DFT results

[PBEsol] Sr2IrPt3In4 [P-4m2, #115], at 1.5 GPa: near-Fermi-level density of states (DOS, window half-width ≈ 0.2 eV) = 0.497 states/eV per atom
[optB88-vdW] RhAgNiAl5 [P3m1, #156], at 4 GPa: near-Fermi-level density of states (DOS, window half-width ≈ 0.2 eV) = 0.226 states/eV per atom